First-principles data

r2SCANh run on KAgReBrCl5 (P1) (remark: doubtful: it includes the strain energy of another functional's geometry) finished: mixing enthalpy with respect to P312 KAgReCl6 and P312 KAgReBr6 = -0.897 meV per atom
r2SCANh run on KAgReBr5Cl (P1) (remark: doubtful: it includes the strain energy of another functional's geometry) finished: mixing enthalpy with respect to P312 KAgReCl6 and P312 KAgReBr6 = -1.237 meV per atom